{"formula": "sapphire (alumina)", "case": "Ni at the Al position, total magnetic moment 1 μB for q = 0 and 2 μB for q = -1", "xc": "HSE06", "remark": "such values missed their lab check", "relaxation energy in charge state 0, from the equilibrium geometry of charge state -1 [eV]": 1.23, "Huang–Rhys factor in charge state 0, starting from the geometry of charge state -1": 17, "effective vibrational energy ħΩ of the charge 0 state along the 0/-1 configuration coordinate [meV]": 64, "relaxation energy in charge state -1, from the equilibrium geometry of charge state 0 [eV]": 1.38, "Huang–Rhys factor in charge state -1, starting from the geometry of charge state 0": 19, "effective vibrational energy ħΩ of the charge -1 state along the 0/-1 configuration coordinate [meV]": 64}
{"formula": "(Na, Ga) co-doped layered hexagonal ZnO with 16.7% Na and 16.7% Ga on the cation sites, layers held flat", "case": "σ = 0, single SQS configuration, Zn32Na8Ga8O48", "xc": "HSE06 on r²SCAN+rVV10 geometries", "remark": "this method missed its lab check", "calculated band gap (counting any defect levels) [eV]": 2.2}
{"formula": "a-In-Zn-O (cation ratio In:Zn = 1:1)", "case": "O atom (bonded to 1 In and 2 Zn; 3.49 Å from the defect) at interstitial H (charge -1; as H on metal; nearest metals Zn at 1.7 Å, In at 1.9 Å, Zn at 2.9 Å, Zn at 3.3 Å and Zn at 3.4 Å)", "xc": "r2SCAN", "remark": "not checked against measurements; a learned potential made the glass; usually not the lowest form at this charge; includes a lasting rearrangement of the glass; without the cell's charged background, about 0.2 eV higher per unit of positive charge; with the core hole its sign may differ", "initial-state chemical shift of the O 1s binding energy from its mean in the defect-free film [eV]": -0.62, "initial-state O 1s core-level shift (CLS) from the same atom's binding energy in the pristine structure [eV]": 0.02}
{"formula": "six-coordinate site of α-AlF3(01-12)", "case": "reaction Al* + 3 F* + 3 SiBr4(g) → Al vacancy + AlBr3(g) + 3 SiFBr3(g) at a top Al atom (originally bonded to 6 F), 1.92 nm² surface cell", "xc": "HSE06-D3(BJ)//r²SCAN+rVV10", "remark": "r2SCAN+rVV10 missed its lab check on which materials etch", "overall reaction energy, normalised to the number of atoms removed [eV]": 4.48}